First-principles data

A scandium–titanium defect pair (Sc_Si–Ti_Si) in 4H-SiC (#186) (4H polytype, charge 0, spin 1/2, on the quasi-cubic site of Si and the quasi-cubic site of Si, about C1 symmetry, nucleus: C with 3 Si at 1.86 to 1.88 Å and 1 Sc at 2.17 Å, with the most spin) was studied in r²SCAN on HSE06 geometries (remark: in a test radical the isotropic part was over 25% off the all-electron value), where its isotropic ¹³C hyperfine coupling constant equals 93.1 MHz and its ¹³C anisotropic hyperfine parameter b (A∥ = a + 2b) equals 51.5 MHz.